Neutral v(In) in monoclinic Sc2InN3 (P2/m, no. 10) (24 atoms per supercell) was studied in OFR2 (remark: doubtful: the moment doesn't fit the electron count, so bands are partly filled on this k-mesh), where its net magnetic moment of the simulation cell (spin only) equals 2.772 Bohr magnetons and its largest atomic spin magnetic moment equals 0.387 Bohr magnetons.

Neutral v(In) in tetragonal InAl2BN4 (P-42m, no. 111) (32 atoms per supercell) was studied in PBEsol+SOC, where its net magnetic moment of the simulation cell (spin only) equals 2.999 Bohr magnetons, its largest atomic spin magnetic moment equals 0.437 Bohr magnetons and its maximum on-site orbital magnetic moment (absolute value) equals 0.000 Bohr magnetons.

W(V) in monoclinic ScAgV2O7 (C2, no. 5) (1 out of 6) was studied in MS0, where its net magnetic moment of the simulation cell (spin only) equals 0.998 Bohr magnetons and its largest atomic spin magnetic moment equals 0.914 Bohr magnetons.

Within SOGGA11, Nb(Ti) in rhombohedral TiCoPtAl (R3m, no. 160) (1 out of 8) (remark: doubtful) is found to have a net magnetic moment of the simulation cell (spin only) of 0.068 Bohr magnetons and a largest atomic spin magnetic moment of 1.237 Bohr magnetons.

A neutral Sc vacancy in RbScTe2 (P63/mmc) (32-atom cell) was studied in r²SCAN (remark: doubtful: the moment doesn't fit the electron count, so bands are partly filled on this k-mesh), where its net magnetic moment of the simulation cell (spin only) equals 1.176 Bohr magnetons and its largest atomic spin magnetic moment equals 0.133 Bohr magnetons.

Te(Ga) in tetragonal AGS (1 out of 8) was studied in vdW-DF2 (remark: doubtful), where its net magnetic moment of the simulation cell (spin only) equals 0.332 Bohr magnetons and its largest atomic spin magnetic moment equals 0.124 Bohr magnetons.

Within BLYP, Nb substituting for Ge (6-fold site) in titanite-type CaGe2O5 (C2/c) (1 in 8) is found to have a net magnetic moment of the simulation cell (spin only) of 0.944 Bohr magnetons and a largest atomic spin magnetic moment of 0.737 Bohr magnetons.

Cu(Cd) (site 2 of 6) in orthorhombic Cd8S7Se (Pmm2, no. 25) (1 out of 16) was studied in HSE06, where its net magnetic moment of the simulation cell (spin only) equals 1 Bohr magnetons and its largest atomic spin magnetic moment equals 0.346 Bohr magnetons.

Within PBEsol, Sb(Te) (4-fold site) in hexagonal K6InTe4Cl (P63mc, no. 186) (1 out of 8) is found to have a net magnetic moment of the simulation cell (spin only) of 1 Bohr magnetons and a largest atomic spin magnetic moment of 0.348 Bohr magnetons.

Neutral v(P) in tetragonal Ba2Ca2PBiO (I4mm, no. 107) (35 atoms per supercell) was studied in vdW-DF2 (remark: doubtful), where its net magnetic moment of the simulation cell (spin only) equals 0.497 Bohr magnetons and its largest atomic spin magnetic moment equals 0.010 Bohr magnetons.

Cu(Mg) (site 3 of 3) in monoclinic Mg3Cd2Zn2O7 (Cm, no. 8) (1 out of 9) was studied in PBEsol, where its net magnetic moment of the simulation cell (spin only) equals 1 Bohr magnetons and its largest atomic spin magnetic moment equals 0.569 Bohr magnetons.

P(O) (next to 1 Te) in gamma-tellurium(IV) oxide (P doping level: 6.25%) was studied in PBEsol, where its net magnetic moment of the simulation cell (spin only) equals 1 Bohr magnetons and its largest atomic spin magnetic moment equals 0.470 Bohr magnetons.

Within PBEsol, neutral Al(Sn) (site 3 of 4) in hexagonal ZrMn6AlSn5 (P-6m2, no. 187) (39 atoms per supercell) (remark: doubtful) is found to have a net magnetic moment of the simulation cell (spin only) of 36.44 Bohr magnetons.

Sb(Zn) (next to 4 Te) in monoclinic Zn5STe4 (Cm, no. 8) (1 out of 25) was studied in r²SCAN, where its net magnetic moment of the simulation cell (spin only) equals 1 Bohr magnetons and its largest atomic spin magnetic moment equals 0.393 Bohr magnetons.

Se(N) in rhombohedral Ti3InN (R-3m, no. 166) (1 out of 7) was studied in r2SCAN+rVV10 (remark: doubtful: the moment doesn't fit the electron count, so bands are partly filled on this k-mesh), where its net magnetic moment of the simulation cell (spin only) equals 5.565 Bohr magnetons and its largest atomic spin magnetic moment equals 0.384 Bohr magnetons.

In(Ir) (site 3 of 3) in orthorhombic WIr2Co (Amm2, no. 38) (1 out of 16) was studied in LDA (remark: doubtful), where its net magnetic moment of the simulation cell (spin only) equals 1.778 Bohr magnetons.